* Pd5SnGe (palladium tin germanide) in P4/mmm, neutral point defect V_Pd (11-fold site), 28-site supercell: r2SCAN meta-GGA average outward relaxation of the first-neighbor shell around the defect -0.046 Å, maximum change in position of a host atom 0.079 Å
* intermetallic Sc2IrCo in P4/mmm, neutral point defect V_Sc, 32-site supercell: r2SCAN meta-GGA average outward relaxation of the first-neighbor shell around the defect 0.031 Å, maximum change in position of a host atom 0.106 Å
* intermetallic Au2Cu3InSn6 in R-3, neutral point defect V_Cu (next to 1 Au, 1 In and 6 Sn), 24-site supercell: r2SCAN meta-GGA average outward relaxation of the first-neighbor shell around the defect -0.065 Å, maximum change in position of a host atom 0.204 Å
* intermetallic Ni8In2Bi in P4/mmm, neutral point defect V_Ni (site 3 of 3), 44-site supercell: r2SCAN meta-GGA average outward relaxation of the first-neighbor shell around the defect 0.005 Å, maximum change in position of a host atom 0.155 Å
* Cd3Mg3S4Te2 in Cm, neutral point defect V_S (site 3 of 4), 36-site supercell: r2SCAN meta-GGA average outward relaxation of the first-neighbor shell around the defect -0.204 Å, maximum change in position of a host atom 0.894 Å
* In4AgSbSe8 in R3m, neutral point defect V_Se (next to 3 In and 1 Sb), 28-site supercell: r2SCAN meta-GGA average outward relaxation of the first-neighbor shell around the defect -0.074 Å, maximum change in position of a host atom 0.686 Å
* intermetallic V6RhGa in Pm-3, neutral point defect Vac_V, 32-site supercell: r2SCAN meta-GGA average outward relaxation of the first-neighbor shell around the defect -0.012 Å, maximum change in position of a host atom 0.129 Å
* intermetallic Ni6AuCu2Sn3 in I4/mmm, neutral point defect Sn_Cu, 24-site supercell: r2SCAN meta-GGA average outward relaxation of the first-neighbor shell around the defect 0.035 Å, maximum change in position of a host atom 0.132 Å